First-principles data

low-density amorphous InGaZnO$_{4}$ (4.75 g/cm³), O atom (bonded to 2 Ga and 1 Zn; 3.52 Å from the defect) at an O vacancy (charge +2; the missing O was bonded to 1 In, 1 Ga and 1 Zn; nearest metals In at 2.4 Å, Zn at 2.5 Å, Ga at 3.0 Å, Ga at 3.4 Å and Zn at 3.8 Å) by r2SCAN (remark: such values missed their lab check; a learned potential made the glass; includes a lasting rearrangement of the glass) -> ¹⁷O C_Q 5.93 MHz, quadrupole asymmetry parameter η 0.31